SrAl2ZrO6 in I-42m was studied in rigid-ion Morse (force field), where its lowest optical phonon frequency at Γ (imaginary shown as negative) equals -217.9 cm^-1. A 2D sheet of Sb₂S₃ (strained +1% along both in-plane axes) was studied in GGA-PBEsol, where its lowest optical phonon frequency at Γ (imaginary shown as negative) equals 54.50 cm^-1. TiSiC2 in P63mc (-1.5% uniaxial strain along [1-100]) was studied in SevenNet-l3i5 (machine-learned potential), where its lowest optical phonon frequency at Γ (imaginary shown as negative) equals 84.19 cm^-1. Within PET-OMAD-S (machine-learned potential), CdHgSe₂ in P3m1 (uniaxial strain ∥ [11̄00]: -1.2%) is found to have a lowest optical phonon frequency at Γ (imaginary shown as negative) of 23.87 cm^-1. CaBaHf₂O₆ in Amm2 was studied in SevenNet-l3i5 (machine-learned potential), where its lowest optical phonon frequency at Γ (imaginary shown as negative) equals 19.22 cm^-1. Within SevenNet-l3i5 (machine-learned potential), CSi₉ in I4̄m2 is found to have a lowest optical phonon frequency at Γ (imaginary shown as negative) of 109.1 cm^-1. InGaAlP₃ in P3m1 was studied in GGA-PBE, where its lowest optical phonon frequency at Γ (imaginary shown as negative) equals 58.69 cm^-1. Within GGA-PBEsol, rock-salt NbC (biaxially strained by +0.8% in the (001) plane) is found to have a lowest optical phonon frequency at Γ (imaginary shown as negative) of 516.2 cm^-1. BaSrSnTiO6 in F-43m (at 5 GPa) was studied in GGA-PBEsol, where its lowest optical phonon frequency at Γ (imaginary shown as negative) equals -81.42 cm^-1 and its average high-frequency dielectric constant equals 5.075. Al₂NP in P3m1 was studied in r2SCAN meta-GGA, where its lowest optical phonon frequency at Γ (imaginary shown as negative) equals 159.2 cm^-1. Within r²SCAN+D4, Be₂BiBr in P3m1 is found to have a lowest optical phonon frequency at Γ (imaginary shown as negative) of -153.5 cm^-1. Within MACE-MPA-0 (machine-learned potential), V6Cu2CO in P4/mmm is found to have a lowest optical phonon frequency at Γ (imaginary shown as negative) of 92.24 cm^-1.